Computed values

crystal; symmetry; functional; remark; result
Li₅PS; P4/mmm, tetragonal; PET-MAD-S 1.6+D3(BJ) (machine-learned potential); -; compression modulus 43 GPa
Y₄Fe₄B₃C; I4mm, tetragonal; r²SCAN+rVV10; -; E_form -0.29 eV atom⁻¹
BaLa₃; P4/mmm, tetragonal; DFT (PBEsol); without LO-TO splitting; top zone-centre optical mode 102 1/cm
MoPtS₃Te; P3m1, trigonal; rVV10; -; compression modulus 46 GPa
In5P2As3; C2; DFT (r2SCAN); -; hole eff. mass (directional harmonic avg.) 0.083 mₑ
HfTiZrNi4Sb4; I-4; DFT (r2SCAN); doubtful: two programs disagree under PBEsol; electron effective mass 0.90 mₑ
Cs2MgC2O6; R-3m; DFT (PBEsol); doubtful: it relaxed to a cell whose proportions differ from the given one's by over 8%; "hole eff. mass (directional harmonic avg.) 1.856 mₑ; Voigt–Reuss–Hill shear modulus 16.33 GPa; polycrystalline Young's modulus (Hill) 40.61 GPa; elastic stiffness c11 105.0 GPa; elastic stiffness c12 43.00 GPa"
SbScSe₂Te; Cm, monoclinic; HSE06+D3(BJ); -; E_form -1.03 eV atom⁻¹